freestanding (1̄01)-oriented monoclinic HfO₂ (P21/c) thin film with a thickness of 8 cation layers, at -1.5% biaxial strain, bare by r²SCAN+rVV10 (remark: not checked against measurements) → layer-averaged bond length for cation layer 1 (layer 1 outermost, both faces averaged) 2.073 Å, layer-averaged bond length for cation layer 2 (layer 1 outermost, both faces averaged) 2.118 Å, layer-averaged bond length for cation layer 3 (layer 1 outermost, both faces averaged) 2.119 Å, layer-averaged bond length for cation layer 4 (layer 1 outermost, both faces averaged) 2.116 Å
freestanding (111)-oriented monoclinic ZrO₂ (P21/c) thin film with a thickness of 5 cation layers, with 1 HF taken up on each face per 49 Å² cell by r²SCAN+rVV10 (remark: not checked against measurements) → layer-averaged bond length for cation layer 1 (layer 1 outermost, both faces averaged) 2.120 Å, layer-averaged bond length for cation layer 2 (layer 1 outermost, both faces averaged) 2.137 Å, layer-averaged bond length for cation layer 3 (layer 1 outermost, both faces averaged) 2.141 Å
polar o-phase (Pca21) Hf₀.₅Zr₀.₅O₂ (010) film with 6 layers of metal ions and vacuum on both sides, polar axis c, Hf and Zr in alternate planes, with 2 HF taken up on each face per 27 Å² cell by r²SCAN+rVV10 (remark: not checked against measurements) → layer-averaged bond length for cation layer 1 (layer 1 outermost, both faces averaged) 2.111 Å, layer-averaged bond length for cation layer 2 (layer 1 outermost, both faces averaged) 2.141 Å, layer-averaged bond length for cation layer 3 (layer 1 outermost, both faces averaged) 2.141 Å